First-principles data

When Ni$_3$Zn$_2$Sn$_2$(001) (space group No. 12) (film 14.1 angstroms in thickness) is calculated with DFT (PBEsol), the surface energy is 1.3 J/m2.